| crystal | case | functional | remark | segregation energy relative to a substitutional site in bulk CuAl2 (negative = favorable segregation) [eV] |
|---|---|---|---|---|
| Ti_Al substitution at the CSL Σ5 (310)[001] symmetric tilt boundary in θ CuAl2 | replacing the most tightly squeezed aluminum atom, one solute atom for every 0.91 nm² | r2SCAN | not checked against measurements | 0.57 |